PBEsol ΔSCF on r2SCAN+rVV10 geometries run on bare W(110) slab, C atom (in C8H13Pt; bonded to 3 H and Pt, and to W of the surface) of reacted Pt(MeCp)Me3 (split into C8H13Pt (on W) and CH3 (on W)), surface concentration Γ = 0.88 nm⁻² (remark: its lab check passed, but had no case like this; other products may be lower) finished: C 1s core-electron binding energy (CEBE) from EF on a scale anchored to one measured line = 284.00 eV
r2SCAN ΔSCF on r2SCAN+rVV10 geometries run on hydroxylated m-HfO₂(1̄11) with terminal and bridging OH coverages of 2.3 and 2.3 nm⁻², C atom (bonded to 2 H and 2 C; C-C 1.53 to 1.54 Å) of intact adsorbed BuPO3H2, surface concentration Γ = 0.76 nm⁻² (remark: its lab check passed, but had no case like this; at best metastable, as a reacted form is lower) finished: C 1s core-level binding energy (CLBE, from the surface's pre-adsorption vacuum level, aligned to one measured peak) = 290.14 eV
r2SCAN ΔSCF on r2SCAN+rVV10 geometries run on surface of dried amorphous SiO₂, with exposed Si atoms under strain and 1.4 free OH per square nanometre, C atom (bonded to H and 2 N; C-N 1.33 Å) of intact adsorbed 1,2,4-triazole, surface concentration Γ = 0.69 nm⁻² (remark: its lab check passed, but had no case like this; one small patch, and a learned potential made the glass; the surface is metastable, as it has a lower form; less sure, as electrons probably drifted into a level that the hole pulls down) finished: C 1s core-level binding energy (CLBE, from the surface's pre-adsorption vacuum level, aligned to one measured peak) = 294.30 eV
RPBE ΔSCF on r2SCAN+rVV10 geometries run on Mo(110), with half a layer of O in threefold hollows (2×1), C atom (bonded to 3 H and C; C-C 1.53 Å) of intact adsorbed GaEt3, coverage 0.89 per nm² (remark: its lab check passed, but had no case like this; at best metastable, as a reacted form is lower) finished: C 1s core-electron binding energy (CEBE) from EF on a scale anchored to one measured line = 284.05 eV
r2SCAN ΔSCF on r2SCAN+rVV10 geometries run on Al₂O₃ (amorphous, 7.2 surface F per nm²), C atom (bonded to 3 H and C) of intact adsorbed EtOH, surface concentration Γ = 0.90 nm⁻² (remark: its lab check passed, but had no case like this; one small patch, and a learned potential made the glass; the surface is metastable, as it has a lower form) finished: C 1s core-level binding energy (CLBE, from the surface's pre-adsorption vacuum level, aligned to one measured peak) = 291.58 eV
PBEsol ΔSCF on r2SCAN+rVV10 geometries run on bare Rh(111) slab, C atom (bonded to H, 2 C and Ru, and to Rh of the surface) of intact adsorbed Ru(EtCp)2, surface concentration Γ = 1.01 nm⁻² (remark: its lab check passed, but had no case like this; partly dissociated, with a bond stretched by over 18%) finished: C 1s core-electron binding energy (CEBE) from EF on a scale anchored to one measured line = 284.53 eV
r2SCAN ΔSCF on r2SCAN+rVV10 geometries run on amorphous Si3N4 with 4.3 NH2 and 4.3 NH per nm², C atom (in C6MoO6; bonded to O and Mo, and to N of the surface) of reacted Mo(CO)6 (turned into C6H2MoNO6 (with NH2 from the slab, on Si)), coverage 0.86 per nm² (remark: its lab check passed, but had no case like this; one small patch, and a learned potential made the glass; the surface is metastable, as it has a lower form; other products may be lower; less sure, as electrons probably drifted into a level that the hole pulls down) finished: C 1s core-level binding energy (CLBE, from the surface's pre-adsorption vacuum level, aligned to one measured peak) = 291.02 eV
RPBE ΔSCF on r2SCAN+rVV10 geometries run on bare Cu(111) slab, C atom (bonded to 2 C and N) of intact adsorbed aniline, surface concentration Γ = 1.14 nm⁻² (remark: its lab check passed, but had no case like this) finished: C 1s core-electron binding energy (CEBE) from EF on a scale anchored to one measured line = 285.69 eV